First-principles data

Crystal	Symmetry	Functional	Remark	Result
hexagonal Mg(0001)/monoclinic In2Si2O7(110)	-	r2SCAN+rVV10	-	minimum distance across the interface d_min 1.99 Å; interfacial dipole shift -0.358 eV
Ni2MnTe3	P6_3/mmc	r²SCAN	-	incompressibility 62 GPa
cubic PbSe(110)/TiO2(110) [P4_2/mnm], coincidence cell 2	-	r2SCAN+rVV10	-	work of separation per unit area 0.404 J m⁻²; minimum distance across the interface d_min 2.50 Å; interfacial dipole shift -0.640 eV
cubic HfW2(100)/cubic Co(100)	-	r2SCAN+rVV10	-	work of separation per unit area 4.54 J m⁻²; minimum distance across the interface d_min 2.40 Å; contact potential difference (CPD) -0.298 eV
Pt3Ta on amorphous HfO2	-	r2SCAN with HSE06 band edges	a learned potential made the glass; doubtful	p-type SBH 3.34 eV
Fd-3m YIr2(111) on C2/m CuNbO3(021)	-	r2SCAN+rVV10	this method failed a lab check: work of separation	work of separation per unit area 2.41 J m⁻²
cubic Ag(111)/orthorhombic SrH2(001)	-	r2SCAN+rVV10	this method failed a lab check: work of separation	work of separation per unit area 0.890 J m⁻²
alpha-RbN3	I4/mcm	r2SCAN+rVV10	-	misfit strain for the best symmetry-preserving match to Si(001) 13.1 %; area of the smallest cell lattice-matched to silicon (001) to within 2% 192 Å²; misfit strain for the best simple symmetry-preserving match to Si(001) 13.11 %; epitaxial strain on Si(001) (best simple match) 13.1 %
WTe2/MoSe2 vdW heterojunction	-	r2SCAN+rVV10	-	interlayer binding energy 17.5 meV/Å²; d_int 3.69 Å; dipole-induced potential step at the interface -0.0994 eV
orthorhombic Mg2PN3(100)/monoclinic Ga2O3(100)	-	r2SCAN+rVV10	-	work of separation per unit area 0.774 J m⁻²; minimum distance across the interface d_min 2.06 Å; interfacial dipole shift -0.815 eV
Pm-3m TlCl(110) on P-4m2 HgCdTe2(100) [zincblende (110)]	-	r2SCAN+rVV10 with HSE06 band edges	-	VBO (film − the substrate) -1.34 eV; CBO (film − the substrate) 0.489 eV
trigonal CaZn2P2(0001)/hexagonal WSe2(0001)	-	r2SCAN+rVV10	-	work of separation per unit area 0.413 J m⁻²; minimum distance across the interface d_min 3.02 Å; interfacial dipole shift 0.0629 eV